With Slack's formula on r2SCAN+rVV10's elastic constants, we obtain for monoclinic Mo2SnPbS6 in Pc, No. 7 a lattice thermal conductivity at 300 K from the Slack model of 0.5 W/mK.

With Slack's formula on r2SCAN's elastic constants, we obtain for Cu2ZnTiS4 in I-4 a lattice thermal conductivity at 300 K from the Slack model of 1.7 W/mK.

With Slack's formula on r2SCAN+rVV10's elastic constants, we obtain for trigonal W2KrTe4 in P-3m1, No. 164 a lattice thermal conductivity at 300 K from the Slack model of 1.4 W/mK.